| Crystal | Symmetry | System | Functional | Remark | Distance between C and its nearest neighbor Te in the +3 charge state [Å] | Distance between C and its nearest neighbor Te in the -2 charge state [Å] |
|---|---|---|---|---|---|---|
| BiSbTe3 | P2/m | C interstitial (C_i), ordered alloy | r2SCAN+rVV10 | this charge state isn't settled | 2.08 | 2.11 |